First-principles data

r2SCAN meta-GGA gives HfZrAu$_{2}$Ge$_{4}$ in P4mm, no. 99 an abs. cross section per particle volume (small sphere in water, 400–700 nm) of 12 μm²/μm³ and an abs. cross section per particle volume (small sphere in water, 700–1350 nm) of 4.0 μm²/μm³.
r2SCAN meta-GGA predicts that anhydrite-type sodium perchlorate has an effective electron mass in the b direction of 0.61 m_0, a m$_{e}$*[001] of 0.63 m_0 and an electron effective mass along the a axis of 0.63 m_0.